Simulation summary

Task: estimate the rev-vdW-DF2 result for the reaction CH2* + O* → CH* + OH* on Rh(211).
Answer: d<sub>TS</sub>(C-H), breaking bond 1.29 Å, H-O bond length in the transition state (forming bond) 1.28 Å, imaginary frequency of the transition state (magnitude, rigid slab) 1283 cm^-1, q<sub>ads</sub>(TS), net Bader charge -0.86 e and ZPE difference between transition state and initial state -0.15 eV

Task: estimate the rev-vdW-DF2 result for the decomposition of surface-bound CH<sub>3</sub>CH<sub>2</sub>CH<sub>2</sub>CH to surface-bound CH<sub>3</sub>CH<sub>2</sub>CH<sub>2</sub>C and hydrogen adatom on Co(0001).
Answer: d<sub>TS</sub>(C-H), breaking bond 1.50 Å, imaginary frequency of the transition state (magnitude, rigid slab) 615 cm^-1, q<sub>ads</sub>(TS), net Bader charge -0.42 e and ZPE difference between transition state and initial state -0.09 eV

Q: What does rev-vdW-DF2 give for the decomposition of surface-bound CCHCHCHC to surface-bound CCHCHCC and hydrogen adatom on Ir(211)?
A: The d<sub>TS</sub>(C-H), breaking bond is 1.61 Å, the imaginary frequency of the transition state (magnitude, rigid slab) is 949 cm^-1, the q<sub>ads</sub>(TS), net Bader charge is -0.82 e and the ZPE difference between transition state and initial state is -0.17 eV.

Q: What does rev-vdW-DF2 give for the reaction MoH2Cp2* + O* → MoH2(cyclo[CCHCHCHCH])(Cp)* + OH* on Mo(110) precovered with 11.4 O per nm² (A = 1.75 nm²) (remark: the layer has a lower arrangement that the search missed; the layer rearranges into a higher form than its reference, and a lower one may exist)?
A: The d<sub>TS</sub>(C-H), breaking bond is 1.55 Å, the H-O bond length in the transition state (forming bond) is 1.23 Å, the imaginary frequency of the transition state (magnitude, rigid slab) is 1546 cm^-1, the q<sub>ads</sub>(TS), net Bader charge is -0.89 e and the ZPE difference between transition state and initial state is -0.18 eV.

Task: estimate the rev-vdW-DF2 result for *CHC(CH)O + *O → *CHC(C)O + *OH on Ru(10-15).
Answer: d<sub>TS</sub>(C-H), breaking bond 1.40 Å, H-O bond length in the transition state (forming bond) 1.22 Å, imaginary frequency of the transition state (magnitude, rigid slab) 1465 cm^-1, q<sub>ads</sub>(TS), net Bader charge -1.69 e and ZPE difference between transition state and initial state -0.14 eV

Q: What does rev-vdW-DF2 give for the elementary step CH<sub>3</sub>CH<sub>2</sub>CH<sub>2</sub>* + * → CH<sub>3</sub>CHCH<sub>2</sub>* + H* on Al<sub>3</sub>Ti(110) with Al termination?
A: The d<sub>TS</sub>(C-H), breaking bond is 1.68 Å, the imaginary frequency of the transition state (magnitude, rigid slab) is 733 cm^-1, the q<sub>ads</sub>(TS), net Bader charge is -0.82 e and the ZPE difference between transition state and initial state is -0.19 eV.

Task: estimate the rev-vdW-DF2 result for H transfer from adsorbed CH<sub>3</sub>NH<sub>2</sub> to the Si/Ti-terminated C54-TiSi<sub>2</sub>(131) surface (unit cell with a < b < c) to give CH<sub>2</sub>NH<sub>2</sub>* and H*.
Answer: d<sub>TS</sub>(C-H), breaking bond 1.82 Å, imaginary frequency of the transition state (magnitude, rigid slab) 121 cm^-1, q<sub>ads</sub>(TS), net Bader charge -0.52 e and ZPE difference between transition state and initial state -0.17 eV

Q: What does rev-vdW-DF2 give for the transfer of one hydrogen atom from adsorbed CH<sub>3</sub>NCH<sub>2</sub> to the Mo/N-terminated β-Mo<sub>2</sub>N(001) surface to leave adsorbed CH<sub>3</sub>NCH?
A: The d<sub>TS</sub>(C-H), breaking bond is 1.74 Å, the imaginary frequency of the transition state (magnitude, rigid slab) is 645 cm^-1, the q<sub>ads</sub>(TS), net Bader charge is -1.00 e and the ZPE difference between transition state and initial state is -0.10 eV.

Task: estimate the rev-vdW-DF2 result for CH<sub>2</sub>OH* dissociation to CHOH* + H* on Si-terminated IrSi(011) (cell axes ordered b < a < c).
Answer: d<sub>TS</sub>(C-H), breaking bond 1.65 Å, imaginary frequency of the transition state (magnitude, rigid slab) 485 cm^-1, q<sub>ads</sub>(TS), net Bader charge -0.48 e and ZPE difference between transition state and initial state -0.15 eV

Q: What does rev-vdW-DF2 give for the reaction Ru(acac)2* → Ru(CH3C(O)CC(CH3)O)(acac)* + H* on Al-terminated RuAl(100) (acac: acetylacetonate) (remark: the barrier may be too low, as DFT didn't follow the whole path)?
A: The d<sub>TS</sub>(C-H), breaking bond is 1.42 Å, the imaginary frequency of the transition state (magnitude, rigid slab) is 904 cm^-1, the q<sub>ads</sub>(TS), net Bader charge is -3.72 e and the ZPE difference between transition state and initial state is -0.17 eV.

Q: What does rev-vdW-DF2 give for the loss of one H atom from adsorbed Co(CH<sub>2</sub>CHCH<sub>2</sub>) to the Co/Si-terminated CoSi(100) surface, leaving Co(CH<sub>2</sub>CHCH)* and H*?
A: The d<sub>TS</sub>(C-H), breaking bond is 1.78 Å, the imaginary frequency of the transition state (magnitude, rigid slab) is 593 cm^-1, the q<sub>ads</sub>(TS), net Bader charge is -0.52 e and the ZPE difference between transition state and initial state is -0.12 eV.

Task: estimate the rev-vdW-DF2 result for the reaction CH2CHC* → CHCHC* + H* on Si-terminated TaSi2(10-12).
Answer: d<sub>TS</sub>(C-H), breaking bond 1.58 Å, imaginary frequency of the transition state (magnitude, rigid slab) 991 cm^-1, q<sub>ads</sub>(TS), net Bader charge -2.54 e and ZPE difference between transition state and initial state -0.12 eV